formula; case; theory; remark; relative enthalpy at 298 K (vs. separated reactants) [kJ mol⁻¹]
post-reaction complex for the gas-phase ligand metathesis Ga(CH₃)₃ + AlH₃ → GaH(CH₃)₂ + AlH₂(CH₃); singlet; r²SCAN-D4//ωB97X-D3(BJ); not checked against measurements; -150.3
the reactant complex of the gas-phase oxidative addition RhCp + HI → RhHCpI; triplet; PW6B95-D3(BJ)//ωB97X-D3(BJ); not checked against measurements; -76.4